Simulation summary

Calculations on CdZnS2 (P3m1) with PET-OMAD-S+D3(BJ) (machine-learned potential) (remark: without LO-TO splitting) yield a highest phonon wavenumber at q = 0 (without LO–TO splitting) of 337 cm^-1.